DFT results

Q: What does r2SCAN meta-GGA give for Na4Ca2Ge2ICl11 in No. 1 (two solute atoms near each other)?
A: The interaction energy of the pair (negative for attraction) is -0.002 eV.

Task: estimate the r2SCAN meta-GGA result for a neutral Zr-on-In antisite in ZrIn2Al in I4/mmm (36-atom cell, from the pure elements).
Answer: formation energy 0.69 eV

Task: estimate the DFT-LDA result for a slab cut parallel to the (101) plane of MgTi2Ir2 intermetallic (thickness t ≈ 11 Å (ordered-cell indices)).
Answer: density of states within about 0.2 eV of the Fermi level 0.779 states/eV per atom

Task: estimate the DFT (PBEsol) result for P on the N site (next to 6 Ta) in Ta3MoN2 (tantalum molybdenum nitride) in No. 156 (on 1 of 8 sublattice sites).
Answer: density of states within about 0.4 eV of the Fermi level 0.544 states/eV per atom